Computed values

| compound | symmetry | case | experiment | theory | result |
|---|---|---|---|---|---|
| ZrMoSeTe3 | P3m1 | - | - | r²SCAN+rVV10 | density of states within about 0.2 eV of the Fermi level 0.241 states/eV per atom |
| HfSb2 | I4/mcm | - | - | HSEsol | density of states within about 0.2 eV of the Fermi level 0.144 states/eV per atom |
| HfZrSnC | P-6m2 | - | - | DFT (LDA) | density of states within about 0.2 eV of the Fermi level 0.394 states/eV per atom |
| TiRuNiAl | F-43m | same cell size and shape as HfRuNiAl | - | DFT-HSE06 | density of states within about 0.2 eV of the Fermi level 0.259 states/eV per atom; spin polarisation near the Fermi level 100 %; largest spin moment on one atom 0.917 μB |
| TiRu3B | Pm-3m | - | - | HSE03+SOC | density of states within about 0.2 eV of the Fermi level 0.307 states/eV per atom |
| fluorite-type CoSi2 | Fm-3m | - | plasma energy 5.8 eV (optical) | DFT-r2SCAN | density of states within about 0.2 eV of the Fermi level 0.325 states/eV per atom; mean Fermi velocity 7.856 10⁵ m/s; Drude plasma energy (mean over directions) 6.550 eV; resistivity times mean free path, ρλ (mean over directions) 9.334 10⁻¹⁶ Ω m² |
| Co2Si | Fm-3m | -2% biaxial strain in the (001) plane | - | r²SCAN+SOC | density of states within about 0.2 eV of the Fermi level 1.188 states/eV per atom; largest spin moment on one atom 0.486 μB; largest orbital moment on one atom, in size 0.029 μB |
| Au3InSnBi | R3 | - | - | DFT-r2SCAN | density of states within about 0.2 eV of the Fermi level 0.397 states/eV per atom |
| TiPtSTe3 | Pm | - | - | OFR2 | density of states within about 0.2 eV of the Fermi level 0.172 states/eV per atom |
| Ca2Au | Cmce | +1% [100] uniaxial strain, lateral dimensions fixed | - | BLYP | density of states within about 0.2 eV of the Fermi level 0.832 states/eV per atom |
| Cr3Si-type V3Ge | - | - | - | DFT (LDA) | density of states within about 0.2 eV of the Fermi level 1.579 states/eV per atom |
| Nb2GaC | R3m | - | - | DFT-HSE06 | density of states within about 0.2 eV of the Fermi level 0.331 states/eV per atom; mean Fermi velocity 5.718 10⁵ m/s |